First-principles data

trigonal HfMoS6Sn (space group P3m1, no. 156) by HSE06 (remark: doubtful: it includes the strain energy of another functional's geometry) -> formation energy -0.83 eV per atom
monoclinic Cd5Mg2STe6 (space group Cm, no. 8) by PET-OMAD-S (machine-learned potential) -> formation energy -0.54 eV per atom